compound	space group	case	functional	remark	result
N1 Ti1	-	-	RPBE + Boltzmann transport	the same calculation in r2SCAN missed its lab check; the mean free path is too short for Boltzmann transport to be reliable	electron mean free path at 295 K, as ρλ over the phonon-limited resistivity 3.40 nm; current-weighted electron mean free path at 295 K 3.53 nm
L12 Zr₃Al	-	-	RPBE + Boltzmann transport	the same calculation in r2SCAN missed its lab check	electron mean free path at 295 K, as ρλ over the phonon-limited resistivity 4.30 nm; current-weighted electron mean free path at 295 K 4.66 nm
CrB-type ZrAl	Cmcm	-	r2SCAN + SOC + Boltzmann transport	the same calculation in r2SCAN missed its lab check	electron mean free path at 295 K, as ρλ over the phonon-limited resistivity (along a) 4.04 nm; electron mean free path at 295 K, as ρλ over the phonon-limited resistivity (along b) 4.79 nm; electron mean free path at 295 K, as ρλ over the phonon-limited resistivity (along c) 5.26 nm; current-weighted electron mean free path at 295 K (along a) 4.78 nm; current-weighted electron mean free path at 295 K (along b) 4.84 nm; current-weighted electron mean free path at 295 K (along c) 5.54 nm
fluorite-type AuIn₂	-	-	PBEsol + Boltzmann transport	the same calculation in r2SCAN missed its lab check	electron mean free path at 295 K, as ρλ over the phonon-limited resistivity 14.7 nm; current-weighted electron mean free path at 295 K 15.9 nm
Lu1 Si1	Cmcm	-	RPBE + Boltzmann transport	the same calculation in r2SCAN missed its lab check	electron mean free path at 295 K, as ρλ over the phonon-limited resistivity (along a) 8.32 nm; electron mean free path at 295 K, as ρλ over the phonon-limited resistivity (along b) 9.43 nm; electron mean free path at 295 K, as ρλ over the phonon-limited resistivity (along c) 7.67 nm; current-weighted electron mean free path at 295 K (along a) 8.43 nm; current-weighted electron mean free path at 295 K (along b) 9.77 nm; current-weighted electron mean free path at 295 K (along c) 8.26 nm
L12 TaRh3	Pm-3m	-	PBEsol + Boltzmann transport	the same calculation in r2SCAN missed its lab check	electron mean free path at 295 K, as ρλ over the phonon-limited resistivity 12.2 nm; current-weighted electron mean free path at 295 K 14.3 nm
Al3 Ni5	Cmmm	with b the longer of the a and b axes	RPBE + Boltzmann transport	the same calculation in r2SCAN missed its lab check	electron mean free path at 295 K, as ρλ over the phonon-limited resistivity (along a) 8.79 nm; electron mean free path at 295 K, as ρλ over the phonon-limited resistivity (along b) 8.57 nm; electron mean free path at 295 K, as ρλ over the phonon-limited resistivity (along c) 8.81 nm; current-weighted electron mean free path at 295 K (along a) 9.96 nm; current-weighted electron mean free path at 295 K (along b) 9.56 nm; current-weighted electron mean free path at 295 K (along c) 9.66 nm
beta-MoB	-	-	r2SCAN + Boltzmann transport	this method missed its lab check	electron mean free path at 295 K, as ρλ over the phonon-limited resistivity (along a) 5.77 nm; electron mean free path at 295 K, as ρλ over the phonon-limited resistivity (along b) 6.39 nm; electron mean free path at 295 K, as ρλ over the phonon-limited resistivity (along c) 5.44 nm; current-weighted electron mean free path at 295 K (along a) 6.24 nm; current-weighted electron mean free path at 295 K (along b) 7.12 nm; current-weighted electron mean free path at 295 K (along c) 6.46 nm
C1 In1 Ti2	P6₃/mmc	-	r2SCAN + Boltzmann transport	this method missed its lab check	electron mean free path at 295 K, as ρλ over the phonon-limited resistivity (along a) 16.9 nm; electron mean free path at 295 K, as ρλ over the phonon-limited resistivity (along c) 18.4 nm; current-weighted electron mean free path at 295 K (along a) 18.6 nm; current-weighted electron mean free path at 295 K (along c) 18.5 nm
PdAl	P213	-	r2SCAN + Boltzmann transport	this method missed its lab check	electron mean free path at 295 K, as ρλ over the phonon-limited resistivity 14.0 nm; current-weighted electron mean free path at 295 K 15.8 nm
La1 Pd1	Cmcm	-	r2SCAN + SOC + Boltzmann transport	the same calculation in r2SCAN missed its lab check	electron mean free path at 295 K, as ρλ over the phonon-limited resistivity (along a) 5.44 nm; electron mean free path at 295 K, as ρλ over the phonon-limited resistivity (along b) 5.40 nm; electron mean free path at 295 K, as ρλ over the phonon-limited resistivity (along c) 5.31 nm; current-weighted electron mean free path at 295 K (along a) 5.82 nm; current-weighted electron mean free path at 295 K (along b) 5.60 nm; current-weighted electron mean free path at 295 K (along c) 5.51 nm
Cu4 In1 Mg1	F4̄3m	-	PBEsol + Boltzmann transport	the same calculation in r2SCAN missed its lab check	electron mean free path at 295 K, as ρλ over the phonon-limited resistivity 10.0 nm; current-weighted electron mean free path at 295 K 11.3 nm
ScRu3C	Pm-3m	-	PBEsol + Boltzmann transport	the same calculation in r2SCAN missed its lab check	electron mean free path at 295 K, as ρλ over the phonon-limited resistivity 7.09 nm; current-weighted electron mean free path at 295 K 9.03 nm
B11 TiCu	-	-	RPBE + Boltzmann transport	the same calculation in r2SCAN missed its lab check	electron mean free path at 295 K, as ρλ over the phonon-limited resistivity (along a) 5.92 nm; electron mean free path at 295 K, as ρλ over the phonon-limited resistivity (along c) 6.43 nm; current-weighted electron mean free path at 295 K (along a) 6.22 nm; current-weighted electron mean free path at 295 K (along c) 6.48 nm
B2 PdCu	Pm3̄m	-	RPBE + Boltzmann transport	the same calculation in r2SCAN missed its lab check	electron mean free path at 295 K, as ρλ over the phonon-limited resistivity 22.7 nm; current-weighted electron mean free path at 295 K 30.6 nm
L12 ZrRh₃	-	-	r2SCAN + SOC + Boltzmann transport	the same calculation in r2SCAN missed its lab check	electron mean free path at 295 K, as ρλ over the phonon-limited resistivity 6.20 nm; current-weighted electron mean free path at 295 K 7.34 nm